Calculated properties

Compound  Case  Method  Remark  Result
I-Si(100) surface (2×1, 1 I on each dimer atom)  etch step (*Si)2(*SiI)SiI + F2(g) → (*Si)2SiIF + *SiIF (F2 breaking the Si-Si dimer bond), 1.18 nm² cell  RPBE//r2SCAN+rVV10  not checked against measurements; includes the strain of a crowded layer  energy change on forming the product from the separated reactants at the most favourable site identified -5.74 eV
α-Al2O3(0001) (hydroxylated, bridging OH: 15.3 nm⁻²)  band of the O-H stretch of hydrogen-bonded OH bonded to two Al (the lower in wavenumber of 2 such; one mode per cell) at the reacting site after the step O-H* + O-HfCl3* → (O)2HfCl2* + HCl (earlier: HfCl4 binds at O-H and loses Cl as HCl), 1.4 nm² cell  PBEsol  the product may have lower forms  ⟨d⟩ of the stretching bonds 0.986 angstrom